Simulation summary

[PBEsol] Bi16Te23 (space group C2/m, No. 12): mean atomic volume = 44 Å^3/atom
[r2SCAN] Mn6Ge2B (space group Fm-3m): maximum local magnetic moment = 3.14 μB, magnetic polarization J = 0.00 T, Fermi-level spin polarization magnitude = 0.00 %, ferromagnetic stabilization energy relative to the lowest competing magnetic order = -51.3 meV per magnetic atom
[r2SCAN] La2OTe2 (space group Pmmn, No. 59): elongation of the equilibrium morphology = 1.09, flatness of the Wulff construction = 2.21, percentage of total facet area from the dominant form in the equilibrium morphology = 49 %, mean surface energy of the equilibrium morphology = 0.46 J/m^2, formation energy of a 5 nm nanoparticle = -2.446 eV atom⁻¹, Wulff crystal sphericity = 0.82
[r2SCAN+rVV10] LiAcMo6Se6S2 (space group P-1, No. 2): magnetic moment per atom = 0.0 μB/atom
[r2SCAN] Ta7N9 (space group C2/m, No. 12): bulk elastic modulus = 310 GPa
[r2SCAN] Al4SiCN4 (space group R3m, No. 160): E_form = -1.3 eV atom⁻¹
[r2SCAN+U] Ba2NiPtO6 (space group P-3, No. 147): E_form = -1.8 eV atom⁻¹
[r2SCAN+rVV10] Mg4CdS5 (space group I-4): E_form = -1.5 eV atom⁻¹